Calculated properties

With DFT-PBEsol, we obtain for Zn_5 adsorbed on the (2×1) O/Mo(110) surface with 0.50 ML O in triply coordinated sites (best structure from the search, no reaction with the substrate) (remark: the same calculation in r2SCAN+rVV10 missed its lab check; a larger cell may hold a lower, longer shape; rests on an intact structure that is metastable against reacting with the surface; the flat form isn't level) an energy cost of splitting off one atom as an isolated adatom of 0.44 eV.
With DFT-PBEsol, we obtain for zinc sulfide (ZnS) (space group P6_3mc, no. 186) (wurtzite phase, under uniaxial tensile stress in the [2-1-10] direction) (remark: not checked against measurements) a critical engineering strain εc at peak tensile stress of 25 %.
With RPBE//r²SCAN+rVV10, we obtain for the etch reaction SnF4(s) + 4 H2O(g) → Sn(OH)4(g) + 4 HF(g) of SnF4 in its bulk form (space group I4/mmm) (remark: only r2SCAN+rVV10 has a lab check's verdict) an overall reaction energy per atom removed of 1.47 eV.
Calculations on the dissociation of adsorbed RuCl2(CO)3 into adsorbed RuCl(CO)3 and Cl on the Al/Ru-terminated RuAl(110) surface with RPBE//rev-vdW-DF2 (remark: the barrier may be too low, as DFT didn't follow the whole path; it probably has a faster way to split) yield a forward activation barrier from the adsorbed reactant of 0.13 eV and an apparent activation barrier, referenced to the gas-phase reactant of -2.57 eV.
Calculations on initially bare 4H-SiC(11-20), after adsorbing 7.5 O per nm² (1.07 nm² cell) with r²SCAN+rVV10 (remark: a rebuilt layer, which a real surface needn't reach) yield an avg. Bader partial charge, added O on 2 Si of -1.66 e and a mean bonded O-Si interatomic distance, added O attached to 2 Si of 1.651 angstrom.
Calculations on the H-Ga pair (H_i–Ga_As) in zinc-blende gallium arsenide (space group F-43m, no. 216) (charge 0, spin 1/2, about Cs symmetry, nucleus: Ga with 4 As at 2.45 to 2.47 Å, 6.22 Å from the atom with the most spin, mean of 2 alike) with DFT-HSE06 (remark: the isotropic part lacks core polarization) yield a ⁶⁹Ga principal hyperfine coupling constant (smallest in magnitude) of 25.3 MHz, an intermediate-magnitude principal value of the ⁶⁹Ga hyperfine tensor of 25.9 MHz and a ⁶⁹Ga A-tensor eigenvalue of largest magnitude of 42.6 MHz.
With DFT-r2SCAN, we obtain for the H-B pair (H_i–B_Al) in 2H-aluminum nitride (net magnetization 0 μB (q = +1), 1 μB (q = 0)) (remark: one charge is never the lowest (negative U); such values missed their lab check) a PL band width W(0 K) for hole capture by the 0 state of 0.79 eV.
Calculations on a surface Ti atom (bonded to 5 O, and to N of the adsorbate; 1.5 Å below the adsorbate-free surface's top heavy atom) beside intact adsorbed pyridine on surface-hydroxylated anatase TiO2(001) (4.7 OH_t/nm²) (θ = 0.78 nm⁻²) with HSE06 ΔSCF on r²SCAN+rVV10 geometries (remark: the real surface's full reconstruction is left out; less sure for a transition metal in a compound) yield a Ti 2p3/2 core-level shift with respect to the substrate line of -0.14 eV.
With LAK on r²SCAN geometries, we obtain for an O atom (bonded to 1 Ga and 3 Zn at 1.89 to 2.17 Å) in amorphous gallium-zinc oxide (1:5 Ga:Zn) (melt-quench model no. 7, without defects) (remark: such values missed their lab check; a learned potential made the glass) a ¹⁷O NMR quadrupolar coupling parameter C_Q of -2.42 MHz.
With r²SCAN ΔSCF on r²SCAN+rVV10 geometries, we obtain for a Cl atom (bonded to Al; accepting an H bond from O; Cl-Al 2.19 Å; one of 3 alike) of intact adsorbed Al2Cl6 on hydroxylated α-Al2O3(0001) slab carrying 15.3 bridging OH groups per square nanometer of surface (θ = 0.73 nm⁻²) (remark: not checked against measurements; partly dissociated, with a bond stretched by over 18%) a Cl 2p3/2 binding energy shift relative to Cl bonded to Al in gas-phase Al2Cl6 of -4.00 eV, an initial-state component of the Cl 2p3/2 binding energy shift with respect to Cl bound to Al in gaseous Al2Cl6 of -3.04 eV and a final-state relaxation contribution to the Cl 2p3/2 chemical shift from chlorine bonded to aluminum in the free Al2Cl6 molecule of -0.96 eV.
Calculations on the etch step (*Ge)(*GeH)Ge(OH)2 + H2O(g) + H2O(g) → (*Ge)Ge(OH)3 + *GeH2 + H2O(g) (H2O breaking the Ge-Ge chain bond, with a second H2O as the proton's relay; once the site has reacted with 1 H2O) on Ge(110) with a single hydrogen atom chemisorbed on each first-layer germanium atom (1.36 nm² surface cell) with HSE06-D3(BJ)//r²SCAN+rVV10 (remark: r2SCAN+rVV10 missed its lab check on barriers; a higher saddle may lie on the way; the saddle covers only a later part of the step; the saddle covers only part of the step) yield a transition-state energy relative to the adsorbed products of 0.77 eV.
Calculations on the H-Si pair (H_i–Si_B) in h-boron nitride (space group P6_3/mmc, no. 194) (at the measured lattice, charge +1, spin 1/2, about Cs symmetry, nucleus: Si with 3 N at 1.69 to 1.80 Å, part of the defect and with the most spin) with DD-PBE0 on HSE06 geometries (remark: this charge is never the stable one; the isotropic part lacks core polarization) yield an isotropic hyperfine constant a(²⁹Si) of -995 MHz and an A_dip(²⁹Si) (A∥ = A_iso + 2A_dip) of -63.6 MHz.
Calculations on the Fe(001)/P4mm-PbTiO3(001)/Fe(001) junction in short circuit (17-cation-plane film with PbO terminations, bcc Fe matched to the film in-plane lattice, sharp interfaces, single domain, planes counted along the polarization direction) with r²SCAN+rVV10 (remark: not checked against measurements) yield a cation ⟨q_Bader⟩ in cation layer 13 of 1.43 e, a cation ⟨q_Bader⟩ in cation layer 14 of 2.29 e, a cation ⟨q_Bader⟩ in cation layer 15 of 1.42 e, a cation ⟨q_Bader⟩ in cation layer 16 of 2.28 e and a cation ⟨q_Bader⟩ in cation layer 17 of 0.82 e.
With HSE06 on r²SCAN geometries, we obtain for an O atom (neighbours Ga at 1.84 Å (which has 4 O), In at 2.12 Å (5 O), In at 2.13 Å (6 O), In at 2.47 Å (6 O); 2.4 Å from the defect) at an O vacancy holding one H (charge +1; as H on metal; the missing O was bonded to 3 In; nearest metals In at 2.0 Å, In at 2.1 Å, In at 2.3 Å, Zn at 2.8 Å and Ga at 3.3 Å) in In-Ga-Zn oxide (amorphous, 3:1:1 metal atomic ratio) (remark: such values missed their lab check; a learned potential made the glass; includes a lasting rearrangement of the glass; the sign means little, as η is near 1) a ¹⁷O NMR quadrupolar coupling parameter C_Q of 2.26 MHz and an asymmetry parameter of the nuclear quadrupole interaction of 0.93.
With DFT-r2SCAN, we obtain for a Ga atom (with a share of the trapped electrons; neighbours O at 1.91, 1.94, 2.09 and 2.25 Å; nearest metal Ga at 2.65 Å; 1.48 Å from the defect) at an O vacancy (charge 0; the missing O was bonded to 3 Ga; nearest metals Ga at 1.5 Å, Ga at 1.6 Å, Ga at 2.1 Å, Ga at 3.3 Å and Ga at 3.4 Å) in amorphous indium-gallium oxide (1:5 In:Ga) (remark: not checked against measurements; a learned potential made the glass; with the core hole its sign may differ) an initial-state Ga 1s binding energy relative to the average for gallium in the defect-free film of 0.46 eV and an initial-state ΔBE(Ga 1s) vs. the same atom without the defect of 0.08 eV.
With r²SCAN with semicore states, we obtain for an O atom (bonded to 2 Ga and 1 Zn at 1.85 to 2.04 Å) in In-Ga-Zn oxide (amorphous, 1:3:2 metal atomic ratio) (melt-quench model no. 6, without defects) (remark: such values missed their lab check; a learned potential made the glass) a ¹⁷O NMR quadrupolar coupling parameter C_Q of 5.67 MHz.
Calculations on a Si vacancy defect near the (001) Si/Si2N2O interface (3.5 Å into Si from interface 1, 4-fold Si-coordinated site) with DFT-HSE06 (remark: one site in one model; a nearby site is lower; a lower state of another sort isn't counted; a broken-symmetry spin state; this method missed its lab check) yield a vertical transition level relative to the Si valence band maximum, q = -1 → -2 of 1.36 eV, an E(q = -2, geometry of q = -1) − E(q = -2, relaxed geometry) of 0.26 eV, a vertical transition level relative to the Si valence band maximum, q = -2 → -1 of 0.93 eV, an E(q = -1, geometry of q = -2) − E(q = -1, relaxed geometry) of 0.17 eV and a ΔQ = (Σ mi ΔR_i²)^½ between charge states -1 and -2 of 2.2 amu^½ Å.
Calculations on the W-Si pair (W_Hf–Si_Hf) in monoclinic hafnium oxide (space group P2_1/c, no. 14) (charge -1, spin 1/2, about C1 symmetry, nucleus: O with 1 Si at 1.67 Å and 2 Hf at 2.11 to 2.19 Å, 4.89 Å from the atom with the most spin) with DFT-HSE06 (remark: may be spin-contaminated) yield a site-projected net spin of p character (PAW sphere) of -0.036 electrons.
With DD-r²SCAN, we obtain for a C-on-O substitution (C_O) in baddeleyite (zirconia) (3-coordinate O site, mean O–Zr bond length 2.09 Å, spin-only moments 2 μB (charge +2) and 1 μB (charge +1), charge +1 in a higher-lying local minimum) (remark: one charge is never the lowest (negative U); the spin is unsure; such values missed their lab check) a vertical emission energy for recombination of a conduction band electron with the defect in charge state +2 of 1.52 eV and an E_abs for electron photoemission to the conduction band from q = +1 (vertical) of 3.67 eV.
With DFT-PBEsol, we obtain for the band of the torsion of OH bonded to Hf (one mode per cell) at the reacting site before the step Hf-O-H* + Hf(NMe2)4 → Hf-O-Hf(NMe2)3* + HNMe2 (earlier: HfCl4 binds at O-H and loses Cl as HCl, then H2O replaces the grafted group's Cl with OH, releasing HCl (three times)) on α-cristobalite SiO2(101) with 4.9 single silanols per nm² (1.6 nm² cell) (remark: not checked against measurements; less sure, as it couples to atoms that were held; rough, from few k-points) an infrared band strength per cell, summed over the two in-plane axes of 9.2 km/mol.
Calculations on Si in an interstitial position (Si_i) in α-gallium nitride (q = +2, defect density 1×10²⁰ cm⁻³, RTA at 300 K, without phonon-carrier scattering) with r²SCAN + T-matrix and Boltzmann transport (remark: this method missed its lab check on dopants that give free carriers; the defect's scattering is probably a little low; its structure depends on the supercell's size) yield a frequency at which the cumulative κL reaches 50% of its total of 1.8 THz and a phonon mean free path Λ corresponding to a normalized cumulative thermal conductivity of 50% of 1300 nm.
Calculations on solid Mg(C12H27N2Si)2 (C12H27N2Si has SMILES CC(C)(C)[N-][Si](C)(C)CN1CCCCC1) (crystalline molecular solid, P21/c symmetry, primitive-cell Z = 4) with r²SCAN-D4//rev-vdW-DF2 (remark: the same calculation in rev-vdW-DF2 missed its lab check on differences between like compounds) yield an electronic energy change on sublimation (no vibrational terms) of 134.7 kJ/mol, an enthalpy of sublimation at 298 K, estimated as the static sublimation energy minus 2RT of 129.7 kJ/mol and a D4 dispersion contribution to the static sublimation energy of 100.0 kJ/mol.
With TASK on r²SCAN geometries, we obtain for Si:Be (Fd-3m, [Be] = 3.9×10²⁰ cm⁻³, 0.781% of Si sites) (periodic neutral impurities, r2SCAN lattice of the undoped host, spin-orbit coupling neglected) (remark: not checked against measurements) a number of mobile holes per impurity atom of 2.
With harmonic transition-state theory on rev-vdW-DF2, we obtain for the dissociation of adsorbed Si3H8 into adsorbed SiH3SiH2SiH2 and H on the Si-terminated C54-TiSi2(111) surface precovered with 4.4 CH3CH(CH3)O/nm² (surface cell area 1.36 nm²) (remark: this method missed its lab check on clean surfaces' barriers; the surface itself rearranges; the layer rearranges into a lower form than its reference; an adsorbed state may be short-lived; it may split as it lands; the layer has a lower arrangement that the search missed; the saddle has no imaginary mode on a rigid slab; counts from the reactant's rearranged layer; the top may be too high, as its layer is in a higher form than the reactant's; the search may have missed a lower arrangement of the layer; the barrier may be too low, as DFT didn't follow the whole path) a decadic logarithm of the forward rate coefficient in s⁻¹ at 200 °C of -11.3, a decadic logarithm of the forward rate coefficient in s⁻¹ at 300 °C of -7.8 and a decadic logarithm of the forward rate coefficient in s⁻¹ at 400 °C of -5.3.